We ran hybrid DFT (HSE06) on a platinum-on-molybdenum substitution (PtMo) in rhombohedral MoS₂ and found that its nearest-neighbour distance d_NN of Pt (neighbour: S), charge 0 is 2.30 Å, its off-center displacement of Pt (charge state 0) is 0.60 Å, its nearest-neighbour distance d_NN of Pt (neighbour: S), charge -1 is 2.30 Å, its off-center displacement of Pt (charge state -1) is 0.67 Å, its nearest-neighbour distance d_NN of Pt (neighbour: S), charge -2 is 2.30 Å and its off-center displacement of Pt (charge state -2) is 0.69 Å.